Simulation summary

Within r²SCAN, a (01-18) slab of TaNi (space group R-3m) is found to have a work function of 4.08 eV.
A (011) slab of C3F4 (space group Pbcn) was studied in r2SCAN+rVV10, where its surface energy equals 0.19 J/m².
Sc2Hf5NbN8 (space group P4/mmm) was studied in r²SCAN, where its bulk modulus equals 269 GPa.
AgCu2TaTe4 (space group P-42m) was studied in an optimally tuned hybrid with spin-orbit coupling, where its computed band gap equals 1.81 eV.
HfZrCu2GeSi (space group I4mm) was studied in r²SCAN, where its bulk modulus equals 149 GPa.
A (11-2) slab of AgCu2VO4 (space group C2/c) was studied in r²SCAN (remark: perhaps lowered by a distortion), where its surface energy equals 0.41 J/m².
Within r²SCAN, HfTiAl2 (space group I4/mmm) is found to have a formation energy of -0.41 eV per atom.
Within HSEsol, Ba3PtZrSe2S4 (space group Cc) is found to have a volume of 26.4 Å³ per atom.
Within r2SCAN+rVV10, a (105) slab of HgTlIn2P4 (space group I-42m) is found to have a surface energy of 0.57 J/m².
CuAs (space group P63/mmc) was studied in r²SCAN, where its volume equals 18.5 Å³ per atom.
Within r²SCAN, Cd3SnSF6 (space group R3m) is found to have a magnetic moment of 0.00 μB per atom.
Within r²SCAN, Mg2BeAsBr3 (space group P-3m1) is found to have a density of 3.77 g/cm³, an energy above competing phases of 4 meV/atom and a cohesive energy of 3.27 eV/atom.
Within r²SCAN, the (102) surface of CuZn2CoS4 (space group I-42m) is found to have a surface energy of 0.62 J/m².
A (013) slab of La3Sb2N (space group Pnma) was studied in r2SCAN+rVV10, where its surface energy equals 0.72 J/m².
TaMo4 (space group I4/m) was studied in r²SCAN, where its density equals 11.69 g/cm³, its energy above competing phases equals 6 meV/atom, its cohesive energy equals 6.20 eV/atom and its states at Fermi level equals 0.43 per eV per atom.
RbSc4TiB8O2 (space group R-3m) was studied in r2SCAN+rVV10, where its magnetic moment equals 0.00 μB per atom.